DFT results

Crystal	System	Functional	Remark	E_t − E_v (+1/0), 4H-SiC [eV]
interstitial C near the interface of nitrided SiO2 on the polar faces of 4H-SiC	0.6 Å into the amorphous SiO2 from interface 2, the C face, (000-1), of 4H-SiC against nitrided SiO2, bonded to 1 C + 3 Si at charge +2, bonded to 1 C + 2 Si at charge -4	TASK	one site in one model; one charge is only metastable; includes a wider rearrangement of the stack; its depth differs with its charge; the same calculation in HSE06 missed its lab check	-0.11